| formula | space group | method | result |
|---|---|---|---|
| Ba2IF3 | P-3m1, No. 164 | hybrid DFT (HSE06) | theoretical band gap 5.94 eV |
| Rb2CrF6 | P63mc | r2SCAN+rVV10 | shear modulus 14 GPa; Young's modulus 35 GPa |
| NiFe3O5F | Pna21 | r2SCAN+U | energy of formation -1.71 eV per atom |
| MnBr2·2H2O | C2/m, No. 12 | r2SCAN+U+rVV10 | volume 14.4 Å³ per atom |
| LiSm2IrO6 | P21/c | DFT (PBE) | density 8.22 g/cm³; energy above competing phases -49 meV/atom; states at Fermi level 0.50 per eV per atom |
| Cs3Ca2Br7 | I4/mmm | hybrid DFT (HSE06) | theoretical least direct gap 5.82 eV |
| Na2LaBiTe4 | C2/m, No. 12 | r2SCAN+rVV10 | net moment 0.00 μB per atom |
| RbMo2O6 | Cmmm, No. 65 | DFT (r2SCAN) | density 4.74 g/cm³; energy above competing phases 27 meV/atom; cohesive energy 5.39 eV/atom; states at Fermi level 0.14 per eV per atom |
| Pt2CuZn | I4/mmm, No. 139 | DFT (r2SCAN) | shear modulus 65 GPa; Young's modulus 176 GPa |
| half-Heusler ZrCoBi | - | r2SCAN+rVV10 | density 10.20 g/cm³; energy above competing phases -93 meV/atom; cohesive energy 4.94 eV/atom |
| RbAuCl3 | I4/mmm, No. 139 | r2SCAN+rVV10 | volume 28.0 Å³ per atom |
| CaBeO2 | I-42d, No. 122 | hybrid DFT (HSE06) | theoretical least direct gap 6.74 eV |
| Rb2SF6 | Pc, No. 7 | DFT (r2SCAN) | net moment 0.00 μB per atom |
| CeIrIn5 | P4/mmm, No. 123 | DFT (r2SCAN) | volume 23.7 Å³ per atom |
| BaMnN2 | I-42d, No. 122 | DFT (r2SCAN) | density 5.86 g/cm³; energy above competing phases 146 meV/atom; cohesive energy 4.38 eV/atom; states at Fermi level 0.19 per eV per atom |
| ClO2F | P2_12_12_1, No. 19 | r2SCAN+rVV10 | theoretical least direct gap 4.02 eV |